gaseous tin tetrafluoride (SnF4), Sn atom (bonded to 4 F), gas phase, single molecule; PBEsol ΔSCF on r2SCAN+rVV10 geometries (remark: its calibration, in a metal, may not carry over); core-level Sn 3d5/2 binding energy (from the vacuum level, calibrated to one measured line) 495.88 eV
uncovered (111) face of copper, Sn atom (bonded to 3 Cu of the surface) of reacted SnI4 (split into I2Sn (on Cu) and 2 × I (on Cu)), θ = 1.14 nm⁻²; r2SCAN ΔSCF on r2SCAN+rVV10 geometries (remark: its lab check passed, but had no case like this; its calibration, in a metal, may not carry over; other products may be lower); core-level Sn 3d5/2 binding energy (from the Fermi level, calibrated to one measured line) 485.64 eV
pristine TiN(100), Sn atom (in C6H18N3Sn; bonded to 3 N, and to Ti of the surface) of reacted Sn(NMe2)4 (split into C6H18N3Sn (on Ti) and C2H6N (on Ti)), θ = 0.86 nm⁻²; r2SCAN ΔSCF on r2SCAN+rVV10 geometries (remark: its lab check passed, but had no case like this; its calibration, in a metal, may not carry over; other products may be lower); core-level Sn 3d5/2 binding energy (from the Fermi level, calibrated to one measured line) 486.29 eV
gaseous tin dichloride (SnCl2), Sn atom (bonded to 2 Cl), gas phase, single molecule; r2SCAN ΔSCF on r2SCAN+rVV10 geometries (remark: its calibration, in a metal, may not carry over); core-level Sn 3d5/2 binding energy (from the vacuum level, calibrated to one measured line) 494.23 eV